DFT results

regular Si-Si bond with added H and OH near the interface of Si4O5N2 on Si(001), 1.0 Å from interface 1 on the Si side
functional: hybrid DFT (HSE06)
remark: one site in one model; a lower structure may be missing; not checked against measurements
passivation energy relative to molecular H2 and O2, EF at Si mid-gap, negative when exothermic: -3.14 eV
passivation reaction energy (negative if exothermic) from H2O (Fermi level at mid-gap of Si): -0.53 eV

O vacancy with added H and OH near the interface of GeO2 on Ge(001), depth in a-GeO2 = 0.4 Å, relative to interface 1
functional: hybrid DFT (HSE06)
remark: one site in one model; a lower structure may be missing; not checked against measurements
passivation energy relative to molecular H2 and O2, EF at Ge mid-gap, negative when exothermic: -3.30 eV
passivation reaction energy (negative if exothermic) from H2O (Fermi level at mid-gap of Ge): -0.68 eV